Computed values

Formula; Space group; Theory; Result
HgSb2Se4; C2/m; r2SCAN+rVV10; "crystallographic density Dx 6.47 g/cm³; energy above the convex hull of competing phases 1 meV per atom; cohesive energy of the solid 2.73 eV/atom"
NaVCl3; Pnma; r2SCAN+U; "crystallographic density Dx 2.82 g/cm³; energy above the convex hull of competing phases 29 meV per atom"
ZnHfN2; R-3m; r2SCAN meta-GGA; "crystallographic density Dx 9.70 g/cm³; energy above the convex hull of competing phases 171 meV per atom; cohesive energy of the solid 5.36 eV/atom"
Rb2CuInCl6; R3; r2SCAN+rVV10; "crystallographic density Dx 3.56 g/cm³; energy above the convex hull of competing phases 29 meV per atom; cohesive energy of the solid 3.29 eV/atom"
Cr2SeS2; P1; r2SCAN meta-GGA; "crystallographic density Dx 4.51 g/cm³; energy above the convex hull of competing phases 8 meV per atom; cohesive energy of the solid 4.05 eV/atom"
YAgS2; P212121; r2SCAN meta-GGA; "crystallographic density Dx 4.88 g/cm³; cohesive energy of the solid 4.78 eV/atom"
Mn2NbN2H; P63/mmc; DFT (PBE); "crystallographic density Dx 7.25 g/cm³; energy above the convex hull of competing phases 171 meV per atom; cohesive energy of the solid 4.98 eV/atom; total density of states (TDOS) at EF 0.59 per eV per atom"
AgLuS2; I41md; r2SCAN meta-GGA; "crystallographic density Dx 6.85 g/cm³; energy above the convex hull of competing phases 22 meV per atom; cohesive energy of the solid 4.77 eV/atom"
ZrIrGa; P-62m; DFT (PBE); "crystallographic density Dx 11.22 g/cm³; energy above the convex hull of competing phases -129 meV per atom; cohesive energy of the solid 6.23 eV/atom; total density of states (TDOS) at EF 0.57 per eV per atom"
RbMnP; P4/nmm; r2SCAN meta-GGA; "crystallographic density Dx 3.82 g/cm³; cohesive energy of the solid 3.11 eV/atom"
CsSrRu4As4; P4/mmm; r2SCAN+rVV10; "crystallographic density Dx 7.07 g/cm³; cohesive energy of the solid 4.80 eV/atom; total density of states (TDOS) at EF 0.378 per eV per atom"
TaRe2C2; Cmcm; r2SCAN meta-GGA; "crystallographic density Dx 16.81 g/cm³; cohesive energy of the solid 7.57 eV/atom; total density of states (TDOS) at EF 0.364 per eV per atom"